When gaseous AlCl(NH2)2 (name: diamidochloroaluminium) is calculated with ωB97M-V//ωB97X-D3(BJ) (remark: the ion is at best metastable), the Al 3p AO contribution to the excess-electron MO (optimized anion) is 32 %, the Al 3s AO contribution to the excess-electron MO (optimized anion) is 29 %, the N 2p AO contribution to the excess-electron MO (optimized anion) is 10 %, the Cl 3p AO contribution to the excess-electron MO (optimized anion) is 6 %, the H 1s AO contribution to the excess-electron MO (optimized anion) is 4 % and the residual weight of the relaxed anion's extra-electron orbital after projecting out the occupied free-atom shells is 16 %.